DFT results

- a-In–Ga–Zn–O with cation ratio In:Ga:Zn = 10:1:1, O atom (of a hydroxyl; neighbours In at 2.14 Å (which has 6 O), In at 2.25 Å (6 O), In at 2.30 Å (6 O); H at 0.989 Å; 0.99 Å from the defect) at interstitial H (charge +1; as a hydroxyl; nearest metals In at 2.4 Å, In at 2.6 Å, In at 2.7 Å, In at 2.8 Å and In at 3.1 Å): LAK on r2SCAN geometries (remark: such values missed their lab check; a learned potential made the glass; the sign means little, as η is near 1) ¹⁷O quadrupole coupling constant (C_Q) -5.23 MHz, asymmetry parameter of the nuclear quadrupole interaction 0.91
- polar Pca2₁ phase of HfO2 with 6.25 cat.% Ag and compensating vacancies on 4.69% of O sites, unstressed, disorder represented by a single Hf30Ag2O61 quasirandom cell: PBEsol (remark: not checked against measurements) mean optical dielectric constant 5.14
- hafnium(IV) silicate [I4_1/amd], O-site Se: DD-RSH-CAM (remark: a further charge may be stable) most positive thermodynamically stable charge state 6 e, lowest thermodynamically stable charge state -2 e
- 4H-SiC [P63mc], B on Si's site next to Be on Si's site, 4H polytype, charge 0, spin 1/2, on the hexagonal site of Si and the hexagonal site of Si, about C1 symmetry, nucleus: Si with 4 C at 1.86 to 1.93 Å, 1.86 Å from the atom with the most spin: HSE06 (remark: the cell is far too small for this state; the isotropic part lacks core polarization) ²⁹Si A-tensor principal component of least magnitude 9.20 MHz, intermediate-magnitude principal value of the ²⁹Si hyperfine tensor 11.7 MHz, ²⁹Si HF tensor principal value Aii (largest in magnitude) 12.3 MHz
- alpha-Al2O3 [R-3c], F on O's site next to a vacancy of O, net spin 0 μB at charge +1 and 1 μB at charge 0, in a metastable form at charge +1: HISS (remark: such values missed their lab check) structural relaxation energy of the q = +1 state from the atomic positions of the q = 0 state 1.81 eV, S (q = +1, from the q = 0 geometry) 41, effective phonon energy ħΩ in charge state +1, along the +1/0 configuration coordinate 38 meV, structural relaxation energy of the q = 0 state from the atomic positions of the q = +1 state 1.89 eV, S (q = 0, from the q = +1 geometry) 38, effective phonon energy ħΩ in charge state 0, along the +1/0 configuration coordinate 43 meV
- bare β-Ga2O3(010), Si atom (bonded to 3 C and Cl) of intact adsorbed SiMe3Cl, coverage 0.73 per nm²: PBEsol ΔSCF on r2SCAN+rVV10 geometries (remark: not checked against measurements; the surface is metastable, as it has a lower form; at best metastable, as a reacted form is lower) Si 2p3/2 XPS chemical shift vs. Si bonded to 3 C and one Cl in gas-phase TMCS 0.70 eV
- α-cristobalite SiO2(101) with 4.9 single silanols per nm², surface O atom (bonded to Si, and to Sb of the adsorbate; 0.3 Å below the adsorbate-free surface's top heavy atom) beside the adsorbed product of the step O-SbCl2* + H2S → O-SbCl(SH)* + HCl (earlier: SbCl3 binds at O-H and loses Cl as HCl), coverage 0.61 per nm²: r2SCAN on r2SCAN+rVV10 geometries (remark: the product may have lower forms) O Bader charge (ground state) -1.46 e
- a-In–Ga–Zn–O with cation ratio In:Ga:Zn = 1:4:1, Ga atom (bonded to 4 O; 3.00 Å from the defect) at an O vacancy (charge 0; the missing O was bonded to 3 Ga; nearest metals Ga at 1.2 Å, Ga at 1.7 Å, Ga at 3.0 Å, Zn at 3.1 Å and Ga at 3.5 Å): HSE06 on r2SCAN geometries (remark: such values missed their lab check; a learned potential made the glass) C_Q(⁷¹Ga) -20.0 MHz
- NiCl2 adsorbed on the (111) face of NiSi terminated by both nickel and silicon and already bearing 2.6 silicon adatoms per square nanometer, lateral cell area: 1.16 nm²: RPBE//rev-vdW-DF2 (remark: the same calculation in rev-vdW-DF2 missed its lab check on clean surfaces; it may split as it lands) binding energy to the surface (negative if bound) -2.42 eV, weakening of adsorption relative to the clean surface (positive if weaker) 0.53 eV
- heavily silicon-doped BAs (F-43m, 2.3×10²¹ dopant atoms/cm³ on 6.25% of the arsenic sites), neutral dopants in a periodic supercell, undoped r2SCAN lattice parameters, without SOC: r2SCAN (remark: the same calculation in HSE06 missed its lab check) computed hole-induced band gap change in the pristine host (jellium model, equal carrier density) 0.038 eV, optical effective mass of the undoped host with the same number of holes in a jellium background 0.381 mₑ, unscreened Drude plasma frequency of the pure host with equivalent jellium-compensated hole doping 2.87 eV
- pristine Mo(110) after an uptake of 10.7 H atoms nm⁻², recoil ejection of Mo from the surface, kick along the outward normal to Mo, 10 Mo-Mo and 3 Mo-H bonds to the surface, 1.06 Å below the highest atom, 0.84 nm² cell at 0 K: PBEsol on r2SCAN geometries (remark: the same calculation in r2SCAN missed its lab check on differences between elements' cohesive energies) neutral Mo removal energy at frozen geometry 9.64 eV
- cobalt disilicide [Fm-3m], Si-site Zn: RPBE on r2SCAN geometries (remark: not checked against measurements) solution energy of Zn relative to bulk Zn and bulk Si 1.21 eV
- perovskite SrTiO3 with 1 Nd for Sr and 1 Al for Ti in 8 formula units, one quasi-random cell, stress-free: LDA (remark: not checked against measurements) energy of formation from the perovskites, 0.875 SrTiO3 + 0.125 NdAlO3 33.9 meV per formula unit
- Si3N4 (amorphous, surface NH2: 4.3 nm⁻², surface NH: 4.3 nm⁻²), band of the Si-N stretch of NH2 bonded to Si (the lower in wavenumber of 2 such; 2 modes per cell) at the reacting site after the step N-H* + SiMe3(NMe2) → N-SiMe3* + HNMe2, A_cell = 1.2 nm²: PBEsol (remark: not checked against measurements; one small patch, and a learned potential made the glass; the product may have lower forms; rough, from few k-points) IR intensity per cell summed over both in-plane directions 94 km/mol
- [Sb(C4H4O6)(OH)4]⁻ dissolved in water, octahedral, singlet, ligand bound by 1 alcohol O and 1 carboxyl O, protonated at alcohol O and carboxyl O; ligand, in any protonation state: L-tartrate: ωB97M-V/SMD//B3LYP-D4 with no outer waters energy of the highest occupied molecular orbital -10.080 eV, LUMO energy level (E_LUMO, potentially a diffuse state) 0.315 eV, continuum-model energy of solvation -281.1 kJ/mol, μ (center-of-mass origin) 9.02 D
- Ir atom dissolved interstitially in amorphous In2O3, charge q = -1, EF − E_VBM = Eg/2, mean of the per-cell minimum-energy sites: r2SCAN (remark: not checked against measurements; a learned potential made the glass) solution energy referenced to bulk Ir 2.44 eV, insertion energy relative to an isolated Ir atom -4.66 eV